Calculated properties

Al0.4375Ga0.5625N/In0.0625Al0.6875Ga0.25N on AlN(10−10) / HSE06 + spin-orbit coupling / conduction band discontinuity ΔEc (positive if higher in In0.0625Al0.6875Ga0.25N): 0.027 eV / computed band gap of Al0.4375Ga0.5625N: 4.329 eV / computed band gap of In0.0625Al0.6875Ga0.25N: 4.415 eV
Ru2Si–H-terminated diamond(001) interface / r2SCAN with HSE06 band edges (remark: this method failed its lab check) / electron Schottky barrier: 4.88 eV / hole Schottky barrier: 0.42 eV
NbIr–H-terminated diamond(111) interface / r2SCAN with HSE06 band edges (remark: this method failed its lab check) / electron Schottky barrier: 4.31 eV / hole Schottky barrier: 0.99 eV
monolayer GaTe/Mo(110) interface / r2SCAN+rVV10 / unrelaxed separation energy per unit area: 1.359 J m-2 / equilibrium interlayer distance deq: 2.55 Å / work function Φ of the contact: 4.621 eV / change in E_vac after adding the 2D layer: -0.412 eV
P63/mmc InSe(0001) on Fm-3m SnTe(111) / r2SCAN+rVV10 / work of separation: 0.20 J m-2 / shortest nearest-neighbour distance across the interface: 3.27 Å / interfacial dipole: -0.03 eV
Cr3C2(001) grown on ilmenite-type CaSnO3(10-14) / r2SCAN+rVV10 / shortest nearest-neighbour distance across the interface: 1.92 Å / interfacial dipole: 1.56 eV
amorphous Zr0.7Si0.3O1.71N0.19 on 4H-SiC / r2SCAN meta-GGA (remark: a learned potential made the glass) / insulator density: 4.301 g/cm³ / ion-clamped dielectric constant of the insulator: 3.840
LaZn5(11-21)/LaP(100) interface / r2SCAN+rVV10 with HSE06 band edges (remark: this method failed a lab check: a barrier's change between two metals on one substrate) / electron Schottky barrier: -0.43 eV / hole Schottky barrier: 0.50 eV
C2/m CuAl(11-2) on P21/c SrBiO3(10-1) / r2SCAN+rVV10 (remark: this method failed a lab check: work of separation) / work of separation: 2.96 J m-2
ScAl3(100)/KF(100) interface / r2SCAN+rVV10 with HSE06 band edges (remark: this method failed a lab check: a barrier's change between two metals on one substrate) / electron Schottky barrier: 0.19 eV / hole Schottky barrier: 8.21 eV
Ag(001)/HfGeO4(001) (scheelite type) / r2SCAN+rVV10 (remark: this method failed a lab check: a work of adhesion's change between two substrates) / work of separation: 0.60 J m-2 / W_adh (upper limit 2 × metal surface energy): 0.60 J m-2 / Young contact angle θY: 122 deg
NiAl(110) grown on Mo5Si3(110) / r2SCAN+rVV10 / work of separation: 3.58 J m-2 / shortest nearest-neighbour distance across the interface: 2.33 Å / contact potential: 0.32 eV
YZn(100) grown on TaMoN(001) / r2SCAN+rVV10 / work of separation: 2.58 J m-2 / shortest nearest-neighbour distance across the interface: 2.41 Å / contact potential: 0.61 eV
In in place of Si at the interface of SiO2 on Si(110), graded model, 1.59×10¹⁴ per cm² / HSE06 hybrid DFT (remark: energies inside the insulator are largely the cost of charging the slab; an idealized interface; this method failed its lab check) / energy change on moving the impurity from the main interface site to a substitutional site in the silicon interior: 0.40 eV / substitutional impurity energy in the second atomic plane of silicon, referenced to the principal interface site: 0.00 eV
cubic HfO2(110) (distorted by relaxation) grown on NiAl(110) / r2SCAN+rVV10 (remark: an idealized interface; this method failed its lab check) / inverse interfacial capacitance density at fixed ionic positions: 0.6 m²/F / extra SiO₂-equivalent thickness with electronic screening only: 0.2 Å
YCo5(0001) grown on Ga(001) / r2SCAN+rVV10 / work of separation: 3.42 J m-2 / shortest nearest-neighbour distance across the interface: 2.42 Å / contact potential: 0.07 eV